First-principles data

| Crystal | System | Functional | Remark | Segregation energy relative to a substitutional site in bulk CuAl<sub>2</sub> (negative = favorable segregation) [eV] |
|---|---|---|---|---|
| Sn substituting for Cu at the Σ5 (310)[001] symmetric tilt grain boundary in θ-CuAl2 | substituting for Cu on the boundary plane, one solute atom per 0.91 nm² | r2SCAN | not checked against measurements | -0.17 |